1. wurtzite GaN in P6₃mc, indium–manganese complex (In_Ga–Mn_Ga), q = 0, S = 2, approx. Cs point group: r²SCAN on HSE06 geometries net spin on all the Ga atoms 0.12 electrons, net spin on all the In atoms 0.01 electrons, net spin on all the Mn atoms 3.70 electrons, net spin on all the N atoms 0.18 electrons
2. vapor-phase ligand metathesis of WO₂Cl₂ with SiH₂I₂ giving WO₂ClI and SiH₂ClI: PBE0-D3(BJ)//ωB97X-D3(BJ) (remark: not checked against measurements) reaction enthalpy at 298 K -7.3 kJ/mol